Compound & Case & Method & Remark & Integrated absorption intensity A gained per cell, as for one IR line of equal height [km/mol] \\
\hline
amorphous SiO₂ with 4.1 OH/nm² & gain peak (mostly the O-H stretch of weakly hydrogen-bonded OH bonded to Si) in the infrared difference spectrum (after less before, reacting groups only, field normal to the surface, 20 cm-1 line width) of the step O-H* + (O)2Hf(C5H5)(NMe2)* → (O)3Hf(C5H5)* + HNMe2 (earlier: HfCp(NMe2)3 binds at O-H and loses NMe2 as HNMe2, then the grafted group loses NMe2 as HNMe2 to another O-H), 1.5 nm² cell & r2SCAN+rVV10 & not checked against measurements; one small patch, and a learned potential made the glass; the product may have lower forms & 5.9 \\
Si(100)-(2×1), with one NH2 and one H on each dimer, and every NH2 on the same side of the row & gain peak (mostly the Si-H stretch of SiH bonded to three Si) in the infrared difference spectrum (after less before, reacting groups only, field normal to the surface, 20 cm-1 line width) of the step N-H* + Hf(NEtMe)4 → N-Hf(NEtMe)3* + HNEtMe, 1.2 nm² cell & r2SCAN+rVV10 & not checked against measurements; the product may have lower forms & 7.4 \\
H–Ge(100)(2×1) with one Ge–H bond per dimer atom & gain peak (mostly the symmetric C-H stretch of CH3 bonded to N; the lower in wavenumber of 2 such) in the infrared difference spectrum (after less before, reacting groups only, field normal to the surface, 20 cm-1 line width) of the step Ge-H* + Hf(NMe2)4 → Ge-Hf(NMe2)3* + HNMe2, 1.3 nm² cell & r2SCAN+rVV10 & not checked against measurements; the product may have lower forms & 7.2 \\